DFT results

At the PW91 level, Zn3TeO2 [#36] shows a harmonic mean of the directional hole effective masses of 0.808 mₑ.